The reaction [C4H9S]* + Ru(tmm)(CO)3 → [C4H9S]Ru(tmm)(CO)2* + CO (Ru(tmm)(CO)3 = tricarbonyl(trimethylenemethane)ruthenium) at a full inhibitor layer of butanethiol (bound by BuSH + OH* → C4H9S* + H2O; 3.8 per nm²) on disordered RuO2/Ru(0001) with 3.8 OH nm⁻², a stand-in for ruthenium's native oxide (1.57 nm² cell) was studied in r²SCAN+rVV10 (remark: one patch of a glass that a learned potential made), where its length of the reacting Ru–S bond in the transition-state structure equals 3.75 Å and its length of the reacting Ru–C bond in the transition-state structure equals 3.37 Å.